Formula & System & Functional & Remark & Result \\
\hline
a rearranged form of fluorinated hexagonal La2O3(0001), with F, after adsorbing 6.7 HF per nm² & 1.20 nm² cell & r²SCAN+rVV10 & a rebuilt layer, which a real surface needn't reach & mean Bader charge before the modification, lifted surface O bonded to 1 H of the added atoms -1.37 e; post-modification mean Bader charge, lifted surface O bonded to 1 added H -1.29 e; mean intact O–La back-bond length prior to modification for a raised surface O atom that binds 1 added H 2.379 Å; ⟨d(O–La)⟩ after modification (unbroken back bonds, lifted surface O bound to 1 added H) 2.532 Å \\
initially bare Nb(110), after adsorbing 4.3 F per nm² & 0.92 nm² cell & r²SCAN+rVV10 & - & mean net atomic charge (Bader) before modification, surface Nb that gains 1 added F neighbours -0.10 e; mean QTAIM (Bader) atomic charge of surface Nb in the modified surface, 1 added F attached 0.16 e; average backbond length to Nb before the modification for surface Nb bound to 1 of the added F (intact backbonds only) 2.827 Å; mean bond distance from surface Nb carrying 1 added F to its back-bonded Nb neighbours, intact bonds, after modification 2.839 Å \\
diamond(100)-(2×1), with one H on each dimer atom, after replacing 1.0 H per nm² by Br & 1.01 nm² slab cell & r²SCAN+rVV10 & - & mean net atomic charge (Bader) before modification, surface C that gains 1 added Br neighbours 0.01 e; mean QTAIM (Bader) atomic charge of surface C in the modified surface, 1 added Br attached -0.02 e; average backbond length to C before the modification for surface C bound to 1 of the added Br (intact backbonds only) 1.566 Å; mean bond distance from surface C carrying 1 added Br to its back-bonded C neighbours, intact bonds, after modification 1.564 Å \\
surface obtained by adsorbing 9.3 HBr per nm² on the bare (111) face of bixbyite-structured Y2O3 & 1.94 nm² slab cell & r²SCAN+rVV10 & a rebuilt layer, which a real surface needn't reach & mean Bader charge before the modification, lifted surface O bonded to 3 H of the added atoms -1.46 e; post-modification mean Bader charge, lifted surface O bonded to 3 added H -1.18 e \\
initially bare tetragonal SrTiO3(001), TiO2-ended, after adsorbing 0.8 HF per nm² & 1.21 nm² cell & r²SCAN+rVV10 & - & mean net atomic charge (Bader) before modification, surface Ti that gains 1 added F neighbours 2.29 e; mean QTAIM (Bader) atomic charge of surface Ti in the modified surface, 1 added F attached 2.39 e; mean Ti–O back-bond length before modification, for back bonds that stay intact, surface Ti bonded to 1 of the added F 1.929 Å; average backbond length to O after the modification for surface Ti bound to 1 of the added F (intact backbonds only) 2.023 Å \\
4H-SiC(000-1), with one H on each top C atom, after replacing 9.2 H per nm² by Br & 0.98 nm² cell & r²SCAN+rVV10 & a rebuilt layer, which a real surface needn't reach; on the hexagonally stacked one of this polytype's two terraces & mean net atomic charge (Bader) before modification, surface Si that gains 1 added Br neighbours 2.91 e; mean QTAIM (Bader) atomic charge of surface Si in the modified surface, 1 added Br attached 2.84 e; mean Si–C back-bond length before modification, for back bonds that stay intact, surface Si bonded to 1 of the added Br 1.873 Å; average backbond length to C after the modification for surface Si bound to 1 of the added Br (intact backbonds only) 1.885 Å \\
a rearranged form of fluorinated wurtzite ZnO(10-10), with F, after adsorbing 4.5 HF per nm² & 1.34 nm² cell & r²SCAN+rVV10 & a rebuilt layer, which a real surface needn't reach & mean Bader charge before the modification, lifted surface Zn bonded to 1 F of the added atoms 1.34 e; post-modification mean Bader charge, lifted surface Zn bonded to 1 added F 1.47 e; mean intact Zn–O back-bond length prior to modification for a raised surface Zn atom that binds 1 added F 1.934 Å; ⟨d(Zn–O)⟩ after modification (unbroken back bonds, lifted surface Zn bound to 1 added F) 1.982 Å \\
hydroxylated MgO(111), with 13.1 bridging OH per nm², after adsorbing 8.7 HCl per nm² & 0.92 nm² cell & r²SCAN+rVV10 & a rebuilt layer, which a real surface needn't reach & mean net atomic charge (Bader) before modification, surface Mg that gains 1 added Cl neighbours 1.75 e; mean QTAIM (Bader) atomic charge of surface Mg in the modified surface, 1 added Cl attached 1.75 e; mean Mg–O back-bond length before modification, for back bonds that stay intact, surface Mg bonded to 1 of the added Cl 2.067 Å; average backbond length to O after the modification for surface Mg bound to 1 of the added Cl (intact backbonds only) 2.068 Å \\
initially bare InP(110), after adsorbing 2.7 Cl per nm² & 1.47 nm² cell & r²SCAN+rVV10 & a rebuilt layer, which a real surface needn't reach & mean Bader charge before the modification, lifted surface In bonded to 2 Cl of the added atoms 0.87 e; post-modification mean Bader charge, lifted surface In bonded to 2 added Cl 1.26 e; mean intact In–P back-bond length prior to modification for a raised surface In atom that binds 2 added Cl 2.509 Å; ⟨d(In–P)⟩ after modification (unbroken back bonds, lifted surface In bound to 2 added Cl) 2.585 Å \\
initially bare Rh(100), after adsorbing 7.0 I per nm² & 1.15 nm² cell & r²SCAN+rVV10 & its electronic state is in doubt; r2SCAN+rVV10's magnetism here may be an artefact & mean net atomic charge (Bader) before modification, surface Rh that gains 2 added I neighbours -0.04 e; mean QTAIM (Bader) atomic charge of surface Rh in the modified surface, 2 added I attached 0.02 e; average backbond length to Rh before the modification for surface Rh bound to 2 of the added I (intact backbonds only) 2.650 Å; mean bond distance from surface Rh carrying 2 added I to its back-bonded Rh neighbours, intact bonds, after modification 2.672 Å \\
I/Au(100) with 8.9 I atoms nm⁻² adsorbed on the originally clean surface & 1.34 nm² slab cell & r²SCAN+rVV10 & a rebuilt layer, which a real surface needn't reach & mean net atomic charge (Bader) before modification, surface Au that gains 1 added I neighbours -0.05 e; mean QTAIM (Bader) atomic charge of surface Au in the modified surface, 1 added I attached 0.03 e; average backbond length to Au before the modification for surface Au bound to 1 of the added I (intact backbonds only) 2.891 Å; mean bond distance from surface Au carrying 1 added I to its back-bonded Au neighbours, intact bonds, after modification 2.895 Å \\
initially bare α-Al2O3(1-102), after adsorbing 12.3 HF per nm² & 1.22 nm² cell & r²SCAN+rVV10 & a rebuilt layer, which a real surface needn't reach & mean net atomic charge (Bader) before modification, surface O that gains 1 added H neighbours -1.71 e; mean QTAIM (Bader) atomic charge of surface O in the modified surface, 1 added H attached -1.52 e; mean O–Al back-bond length before modification, for back bonds that stay intact, surface O bonded to 1 of the added H 1.879 Å; average backbond length to Al after the modification for surface O bound to 1 of the added H (intact backbonds only) 1.961 Å \\
F/H-terminated GaN(10-10) (F on every top Ga, H on every top N) in which 1.0 N nm⁻² have each been exchanged for 3 F & 0.99 nm² slab cell & r²SCAN+rVV10 & a rebuilt layer, which a real surface needn't reach & mean net atomic charge (Bader) before modification, surface Ga that gains 1 added F neighbours 1.69 e; mean QTAIM (Bader) atomic charge of surface Ga in the modified surface, 1 added F attached 1.76 e; mean Ga–N back-bond length before modification, for back bonds that stay intact, surface Ga bonded to 1 of the added F 1.940 Å; average backbond length to N after the modification for surface Ga bound to 1 of the added F (intact backbonds only) 1.903 Å \\
hydroxylated monoclinic ZrO2(001), with 7.5 bridging OH per nm², after adsorbing 5.6 HF per nm² & 1.07 nm² cell & r²SCAN+rVV10 & a lower structure may exist; a rebuilt layer, which a real surface needn't reach & mean net atomic charge (Bader) before modification, surface O that gains 1 added H neighbours -1.27 e; mean QTAIM (Bader) atomic charge of surface O in the modified surface, 1 added H attached -1.28 e; mean O–Zr back-bond length before modification, for back bonds that stay intact, surface O bonded to 1 of the added H 2.032 Å; average backbond length to Zr after the modification for surface O bound to 1 of the added H (intact backbonds only) 2.194 Å \\
Br/Al(100) with 9.4 Br atoms nm⁻² adsorbed on the originally clean surface & 1.27 nm² slab cell & r²SCAN+rVV10 & a rebuilt layer, which a real surface needn't reach & mean Bader charge before the modification, lifted surface Al bonded to 4 Br of the added atoms 0.00 e; post-modification mean Bader charge, lifted surface Al bonded to 4 added Br 2.37 e \\
β-Si3N4(10-10) with 4.5 NH2 and 4.5 NH per nm², after adsorbing 3.0 HF per nm² & 1.32 nm² cell & r²SCAN+rVV10 & - & mean net atomic charge (Bader) before modification, surface Si that gains 1 added F neighbours 3.21 e; mean QTAIM (Bader) atomic charge of surface Si in the modified surface, 1 added F attached 3.26 e; mean Si–N back-bond length before modification, for back bonds that stay intact, surface Si bonded to 1 of the added F 1.733 Å; average backbond length to N after the modification for surface Si bound to 1 of the added F (intact backbonds only) 1.710 Å \\
initially bare rutile GeO2(110), after adsorbing 3.7 HBr per nm² & 1.07 nm² cell & r²SCAN+rVV10 & sensitive to the slab's thickness & mean net atomic charge (Bader) before modification, surface Ge that gains 1 added Br neighbours 2.53 e; mean QTAIM (Bader) atomic charge of surface Ge in the modified surface, 1 added Br attached 2.41 e; mean Ge–O back-bond length before modification, for back bonds that stay intact, surface Ge bonded to 1 of the added Br 1.852 Å; average backbond length to O after the modification for surface Ge bound to 1 of the added Br (intact backbonds only) 1.907 Å \\